Computed values

DFT (PBEsol) gives In2Al3P4As (R3m) a volume of 22.8 Å³ per atom. DFT (PBE) predicts that InGaN2 (P-4m2) (-2% biaxial strain in the (001) plane) has a lattice constant a of 3.312 Å, a lattice constant c of 4.949 Å, a density of 6.500 g/cm³, a mean distance to the nearest neighbour of 2.028 Å, a shortest distance from Ga to its first shell of neighbours of 1.985 Å and a longest distance from Ga to its first shell of neighbours of 1.985 Å. Stillinger-Weber (force field) predicts that Cd3ZnTe2Se2 (Amm2) (-1.2% uniaxial strain along [001]) has a volume of 29.2 Å³ per atom. MACE-MPA-0 (machine-learned potential) gives γ-LiAlO2 a shear modulus (Hill average) of 53.75 GPa, a Young's modulus (Hill average) of 134.8 GPa, an elastic constant C11 of 138.2 GPa, an elastic constant C12 of 62.22 GPa, an elastic constant C13 of 63.86 GPa and an elastic constant C33 of 168.8 GPa.